Relaxed structures from a DFT study of W on Hf's site near the interface of monoclinic HfO2(001) on amorphous SiO2

They can include metastable forms and reference structures, such as a clean host or a free molecule. Learned potentials proposed many of the starting structures, and made any amorphous part.

A periodic cell (Hf99O356Si78W, charge +1, net moment 1 μB), relaxed in HSE06:
534
Lattice="11.5873 11.5557 0 -11.3424 11.5557 0 0 0 26.6217" pbc="T T T"
O -0.949 1.833 0.112
O 0.521 4.085 0.075
O 2.895 8.58 0.115
O -3.498 8.818 0.103
O 7.9 8.785 0.09
O -7.985 11.338 0.1
O 3.443 11.308 0.083
O -0.84 13.382 0.112
O 0.658 15.635 0.057
O 2.997 20.203 0.092
O 1.222 6.733 0.233
O 1.302 18.297 0.216
O 6.273 15.7 0.309
O -5.139 15.763 0.327
O -1.821 5.296 0.53
O 0.607 9.314 0.511
O 2.913 13.842 0.517
O -8.545 13.868 0.54
O -1.691 16.865 0.506
O 0.71 20.869 0.531
O -3.877 11.808 0.625
O 7.587 11.805 0.624
Hf -5.766 11.396 0.689
Hf 5.7 11.408 0.683
O -6.008 7.018 0.755
Hf 3.668 18.339 0.943
O 5.138 7.092 1.031
Hf -1.462 9.014 0.982
Hf -1.357 20.57 0.979
W 3.312 6.751 1.1
Hf 0.796 2.226 1.239
Hf 0.913 13.788 1.223
Hf -3.719 4.482 1.25
Hf -3.526 16.033 1.264
Hf -2.207 12.333 1.411
Hf 9.253 12.344 1.41
Hf 4.841 14.744 1.39
Hf -6.558 14.762 1.399
Hf 0.088 5.562 1.591
Hf -9.051 10.098 1.556
Hf 2.42 10.107 1.551
Hf 0.257 17.144 1.587
Hf -4.639 7.984 1.676
Hf 6.772 7.966 1.665
O 3.626 4.956 1.755
O -10.138 11.871 1.784
O 1.328 11.863 1.777
O -3.015 14.223 1.827
O 8.441 14.242 1.81
O 3.739 16.459 1.76
O -5.594 9.729 1.892
O 5.878 9.735 1.899
O -0.81 7.352 2.015
O -0.722 18.912 2.004
O -1.323 10.679 2.401
O 10.131 10.686 2.405
O -5.862 13.015 2.364
O 5.592 12.999 2.364
O -3.621 17.725 2.432
O -3.707 6.164 2.463
O 1.029 15.334 2.544
O 0.921 3.796 2.555
O 3.296 8.304 2.55
O -8.175 8.358 2.567
O -0.63 1.749 2.744
O 1.803 6.297 2.7
O -2.837 8.662 2.718
O 8.578 8.668 2.7
O -0.507 13.294 2.74
O 3.863 10.94 2.785
O -7.592 10.967 2.781
O -5.025 15.563 2.832
O 6.431 15.573 2.825
O 1.797 17.826 2.825
O -1.116 5.12 3.239
O -7.766 14.442 3.225
O 3.667 14.406 3.225
O -1.039 16.667 3.21
O 1.277 9.736 3.27
O -3.188 12.104 3.287
O 8.277 12.119 3.283
O 1.385 21.299 3.278
O -5.568 7.579 3.488
O 5.955 7.609 3.541
Hf 2.62 4.602 3.726
Hf -1.972 6.974 3.72
Hf -6.622 9.348 3.749
Hf -11.119 11.552 3.662
Hf 0.345 11.559 3.66
Hf -4.182 13.838 3.701
Hf 7.272 13.846 3.692
Hf 2.748 16.175 3.697
Hf -1.854 18.534 3.704
Hf 4.87 9.351 3.759
Hf -7.364 12.613 4.032
Hf 4.098 12.607 4.034
Hf 1.771 7.946 4.147
Hf -2.793 10.297 4.107
Hf 8.669 10.3 4.097
Hf 1.896 19.486 4.135
Hf -0.605 3.34 4.177
Hf -5.146 5.687 4.181
Hf -0.479 14.912 4.158
Hf -5.021 17.242 4.182
O 2.067 12.34 4.409
O -9.398 12.362 4.402
O -2.604 3.042 4.508
O 4.324 5.399 4.468
O -4.803 10.024 4.463
O 6.658 10.058 4.459
O -2.479 14.589 4.512
O 4.449 16.943 4.48
O -0.221 7.545 4.562
O -0.12 19.116 4.558
O -0.91 10.552 5.045
O 10.55 10.558 5.046
O -5.475 12.872 5.035
O 5.989 12.879 5.035
O 1.316 3.636 5.107
O -3.24 5.934 5.116
O 3.646 8.258 5.146
O 1.433 15.195 5.099
O -3.123 17.49 5.106
O -7.815 8.254 5.158
O -0.301 1.47 5.34
O -7.081 10.728 5.344
O 4.389 10.724 5.35
O -0.181 13.023 5.334
O 2.06 6.074 5.375
O -2.495 8.381 5.368
O -4.73 15.336 5.387
O 6.735 15.337 5.386
O 2.195 17.635 5.412
O -2.388 19.947 5.36
O 1.371 8.973 5.914
O -3.177 11.297 5.924
O 8.288 11.3 5.923
O -7.74 13.606 5.896
O 3.724 13.602 5.896
O -0.84 15.945 5.948
O 1.489 20.522 5.919
O -0.962 4.379 5.961
O -5.502 6.592 6.049
O 5.957 6.577 6.059
Hf 1.604 1.735 6.294
Hf -0.607 8.623 6.349
Hf -5.178 10.96 6.299
Hf 6.291 10.97 6.305
Hf 1.722 13.297 6.287
Hf -0.487 20.176 6.341
Hf -2.982 4.056 6.355
Hf 3.932 6.359 6.373
Hf -2.854 15.612 6.351
Hf 4.055 17.914 6.379
Hf -8.354 9.654 6.747
Hf 3.117 9.664 6.75
Hf -1.432 11.977 6.716
Hf 10.03 11.974 6.719
Hf -6.017 14.31 6.723
Hf 5.443 14.312 6.721
Hf 0.773 5.067 6.8
Hf -3.763 7.348 6.798
Hf 0.9 16.623 6.79
Hf -3.641 18.907 6.79
O -9.324 11.444 7.035
O 2.143 11.447 7.04
O 4.36 4.532 7.13
O -4.743 9.124 7.102
O 6.714 9.124 7.094
O -2.366 13.793 7.133
O 9.097 13.793 7.133
O 4.493 16.091 7.141
O -0.143 6.858 7.234
O -0.025 18.413 7.232
O -0.581 10.276 7.641
O -0.461 21.831 7.643
O 1.653 3.353 7.713
O -5.132 12.604 7.657
O 6.333 12.609 7.659
O 1.775 14.91 7.709
O -2.889 5.655 7.768
O -7.46 7.957 7.765
O 4.005 7.958 7.756
O -2.77 17.212 7.761
O 0.11 1.287 7.95
O -6.676 10.517 7.928
O 4.789 10.52 7.932
O 0.23 12.843 7.946
O 2.45 5.919 8.022
O -2.104 8.192 8.029
O -4.318 15.179 7.992
O 7.148 15.18 7.993
O 2.575 17.47 8.036
O -1.988 19.748 8.024
O 2.013 9.303 8.501
O -2.511 11.637 8.515
O 8.952 11.637 8.517
O -7.058 13.99 8.536
O 4.403 13.988 8.533
O 2.137 20.858 8.505
O -0.303 4.709 8.617
O -0.186 16.262 8.611
O -4.793 7.035 8.677
O 6.674 7.038 8.676
Hf -5.795 8.806 8.943
Hf 5.671 8.806 8.942
Hf -10.373 11.111 8.878
Hf 1.092 11.114 8.878
Hf -3.429 13.426 8.905
Hf 8.038 13.428 8.907
Hf 3.325 4.208 8.973
Hf 3.448 15.764 8.975
Hf -1.233 6.513 9.073
Hf -1.11 18.067 9.067
Hf -6.64 12.152 9.288
Hf 4.825 12.155 9.29
Hf 0.162 2.892 9.38
Hf -4.363 5.206 9.443
Hf -2.086 9.831 9.363
Hf 9.38 9.828 9.362
Hf 0.281 14.45 9.375
Hf -4.24 16.763 9.437
Hf 2.491 7.556 9.455
Hf 2.615 19.109 9.457
O -4.073 9.539 9.727
O 7.392 9.541 9.724
O -8.635 11.819 9.662
O 2.83 11.815 9.664
O -1.824 2.438 9.869
O 0.53 7.102 9.92
O -1.704 13.991 9.868
O 5.22 16.447 9.861
O -6.247 16.452 9.854
O 0.652 18.656 9.92
O -0.206 10.136 10.2
O -0.083 21.692 10.2
O 2.025 3.183 10.305
O -4.754 12.401 10.253
O 6.71 12.403 10.254
O 2.143 14.739 10.302
O -2.497 5.376 10.393
O -7.035 7.739 10.388
O 4.428 7.74 10.382
O -2.377 16.928 10.385
O 0.468 0.994 10.549
O -6.326 10.231 10.511
O 5.141 10.231 10.512
O 0.59 12.549 10.547
O -4.005 14.847 10.53
O 7.464 14.848 10.532
O 2.833 5.605 10.627
O 2.96 17.159 10.633
O -1.769 7.915 10.725
O -1.648 19.471 10.723
O 2.113 8.832 11.101
O -2.494 10.952 11.135
O 8.971 10.951 11.134
O -7.024 13.175 11.067
O 4.44 13.181 11.064
O 2.235 20.385 11.105
O -0.091 15.424 11.248
O -0.21 3.868 11.253
O -4.747 6.117 11.511
Hf -9.021 12.768 11.531
Hf 2.443 12.769 11.528
O -4.625 17.674 11.51
Hf -2.246 3.625 11.591
Hf 4.711 5.924 11.623
Hf -4.403 10.461 11.604
Hf 7.063 10.462 11.604
Hf -2.126 15.18 11.586
Hf 4.833 17.477 11.629
Hf 0.114 8.25 11.712
Hf 0.238 19.802 11.71
Hf -0.709 11.535 11.834
Hf 10.756 11.533 11.833
Hf -5.213 13.756 11.796
Hf 6.251 13.758 11.797
Hf -7.61 9.464 11.9
Hf 3.855 9.469 11.897
Hf 1.555 4.595 12.034
Hf 1.675 16.149 12.029
O -8.448 11.136 12.336
O 3.018 11.14 12.338
Hf -3.059 7.032 12.395
O -3.944 8.76 12.371
O 7.52 8.761 12.372
Hf -2.936 18.589 12.396
O -6.334 15.415 12.482
O 5.133 15.417 12.489
O 1.462 6.872 12.57
O 1.584 18.421 12.569
O -0.451 9.836 12.705
O -0.33 21.388 12.703
O -1.71 13.206 12.796
O 9.757 13.207 12.795
O 2.664 14.449 12.843
O 2.544 2.894 12.851
O -4.139 12.229 12.877
O 7.328 12.23 12.876
O -7.461 7.699 12.993
O 4.007 7.705 12.987
O -3.73 14.627 13.04
O 7.737 14.628 13.04
O -2.118 4.946 13.086
O -6.012 10.513 13.083
O 5.452 10.515 13.084
O -2 16.504 13.078
O -0.986 7.072 13.177
O -10.653 12.202 13.154
O 0.81 12.208 13.154
O -0.862 18.625 13.172
O 3.286 5.391 13.263
O 3.406 16.939 13.268
Si -7.342 14.672 13.545
Si 4.117 14.671 13.543
Si 2.718 6.883 13.584
O -6.564 13.162 13.602
O 4.902 13.163 13.594
Si -3.097 13.261 13.647
Si 8.37 13.261 13.646
O 0.587 16.329 13.644
Si 2.837 18.431 13.587
O 0.468 4.78 13.65
Si -0.882 5.583 13.939
Si -0.761 17.134 13.931
Si -6.313 11.612 14.236
Si 5.152 11.617 14.234
O 1.601 9.825 14.265
O 1.719 21.368 14.264
O -3.414 6.928 14.365
O -3.278 18.486 14.37
Si -10.646 11.271 14.467
Si 0.82 11.281 14.47
O 2.309 7.41 15.058
O -0.684 11.011 15.061
O 10.777 11.005 15.055
O -7.55 11.059 15.07
O 3.916 11.071 15.073
O -7.426 15.101 15.053
O 4.014 15.074 15.057
O 2.422 18.952 15.061
O -3.151 13.236 15.268
O 8.319 13.24 15.267
O -5.209 11.804 15.386
O 6.257 11.815 15.38
O -1.06 5.384 15.537
Si 1.619 8.801 15.534
O -0.94 16.927 15.526
Si 1.732 20.344 15.533
O -2.494 9.088 15.561
O 8.959 9.095 15.572
O -9.841 11.947 15.719
O 1.625 11.961 15.72
Si -3.257 7.657 15.776
Si -3.119 19.205 15.787
O 0.076 8.642 15.957
Si -1.11 9.76 16.013
O 0.188 20.191 15.956
Si -0.992 21.316 16.013
Si -4.455 12.937 16.238
Si 7.01 12.949 16.232
Si -8.572 11.114 16.301
Si 2.894 11.131 16.304
O 6.771 7.84 16.443
O -4.71 7.889 16.42
O -5.349 14.286 16.449
O 6.121 14.303 16.434
Si -6.738 15.135 16.5
Si 4.726 15.143 16.492
O -9.008 9.585 16.672
O 2.459 9.601 16.675
O 4.784 5.144 16.83
O 4.889 16.718 16.784
O -2.477 6.859 16.98
O -2.311 18.425 16.984
Si -1.236 5.836 17.076
Si -1.086 17.381 17.066
O -1.233 10.304 17.512
O 10.243 10.312 17.509
O -7.834 14.506 17.493
O 3.654 14.525 17.516
O 0.105 6.578 17.588
O 4.552 7.713 17.631
O -7.944 11.864 17.57
O 3.523 11.882 17.572
O 0.277 18.095 17.563
O -6.896 7.706 17.674
O -4.133 12.325 17.696
O 7.323 12.338 17.692
Si -5.391 8.321 17.801
Si 6.056 8.327 17.786
Si 4.168 6.163 17.933
O -5.169 9.907 17.917
O 6.298 9.913 17.852
Si 4.318 17.702 17.942
O 2.584 6.005 18.074
O 2.74 17.542 18.143
O -1.459 4.661 18.213
O -1.323 16.204 18.195
Si -8.286 13.237 18.363
Si 3.196 13.252 18.378
O 1.483 1.696 18.689
Si -4.432 11.092 18.732
Si 7.023 11.083 18.702
O 1.624 13.277 18.707
Si 1.179 6.367 18.764
Si 1.314 17.91 18.779
Si -1.4 10.581 19.077
Si 10.053 10.578 19.074
O -4.806 7.683 19.186
O 6.586 7.736 19.215
O 4.884 5.723 19.311
O 5.097 17.21 19.266
O -2.994 10.693 19.381
O 8.455 10.679 19.358
O -0.595 11.925 19.442
O 10.845 11.925 19.453
O 1.328 7.705 19.638
O 1.432 19.263 19.633
Si -0.758 4.369 19.678
O 0.652 5.168 19.708
O -7.388 13.287 19.685
O 4.098 13.288 19.699
Si -0.646 15.919 19.672
O 0.755 16.728 19.727
Si 0.372 1.459 19.846
O -0.714 9.384 19.934
O -5.494 11.434 19.897
O 5.946 11.389 19.863
Si 0.507 13.021 19.854
O -0.608 20.937 19.932
O -0.453 2.826 19.993
O -0.332 14.38 20.006
Si -5.321 6.425 20.056
Si 6.072 6.479 20.086
O -4.085 5.442 20.325
O -4.031 17.045 20.318
Si 0.73 8.911 20.5
O -9.657 10.115 20.456
O 1.826 10.113 20.461
Si 0.837 20.466 20.5
Si 4.944 12.342 20.684
Si -6.542 12.362 20.69
O -1.668 4.859 20.925
O -1.601 16.41 20.884
O -10.168 12.549 21.197
O 1.306 12.545 21.204
O -5.992 6.82 21.488
O 5.427 6.863 21.535
O -7.675 11.545 21.548
O -5.576 13.324 21.54
O 5.962 13.265 21.518
Si -3.054 16.596 21.519
Si -3.134 5.004 21.551
Si -9.277 11.232 21.579
Si 2.203 11.232 21.584
O 3.805 11.543 21.554
O 5.358 15.746 21.998
O 0.559 8.469 22.057
O -3.66 15.199 22.132
O -6.211 15.798 22.052
O 0.667 20.029 22.056
O 7.88 15.141 22.151
Si 6.38 14.548 22.376
Si -5.153 14.61 22.385
Si 5.021 5.752 22.635
Si 5.164 17.252 22.569
O -3.036 17.782 22.649
O -3.163 6.18 22.691
O -9.756 10.607 23.02
O 1.727 10.6 23.024
O 3.672 17.371 23.111
O 3.581 5.957 23.297
Si 0.763 9.325 23.408
Si 0.865 20.887 23.408
O -5.457 5.837 23.86
O 6.194 14.019 23.906
O -5.293 14.089 23.922
O -5.292 17.388 23.875
Si -4.064 6.605 23.983
O -0.667 9.796 23.971
Si -3.912 18.189 23.958
O -0.571 21.368 23.951
O -4.336 8.167 24.248
O 7.111 8.189 24.22
O -1.198 12.243 24.338
O 10.275 12.255 24.348
O -0.162 2.97 24.423
O -0.124 14.541 24.427
O 1.848 16.192 24.363
O 1.743 4.731 24.453
O -3.168 10.401 24.499
O 8.281 10.421 24.507
O 1.362 8.4 24.6
O -7.797 13.039 24.62
O 3.661 12.98 24.589
Si 3.349 16.712 24.561
O 1.451 19.972 24.604
Si 3.244 5.217 24.695
O -0.752 5.474 24.763
Si -1.642 10.754 24.806
Si 9.811 10.765 24.806
O -0.594 17.071 24.757
Si -6.518 14.025 24.94
Si 4.941 13.976 24.901
O 4.278 15.435 24.942
O -7.178 15.492 25.048
Si 0.346 4.351 25.085
Si 0.465 15.906 25.067
Si -0.343 1.603 25.219
Si -0.246 13.165 25.211
O -3.307 6.039 25.306
Si -4.173 9.404 25.294
Si 7.269 9.414 25.282
O -3.156 17.623 25.273
O -5.5 10.187 25.729
O 5.941 10.194 25.718
O -10.189 12.627 25.703
O 1.258 12.639 25.676
O 3.563 17.759 25.713
Si -1.77 6.206 25.775
Si -1.627 17.786 25.762
O 3.457 6.2 25.934
O -1.264 7.694 26.025
Si 2.893 12.646 25.977
Si -8.557 12.668 26.006
O -1.177 19.292 26.008
Si 1.381 8.223 26.194
Si 1.493 19.779 26.2
O -1.482 10.749 26.424
O 9.965 10.755 26.426
O -6.096 13.414 26.398
O 5.337 13.37 26.373
